When the Tb-Cu-Sn compound TbCuSn in No. 186 is calculated with r2SCAN meta-GGA, the formation energy is -0.69 eV atom⁻¹.

We ran r2SCAN+rVV10 on Cs3Ag3BiAs in R3m and found that its volume is 35.0 Å3/atom.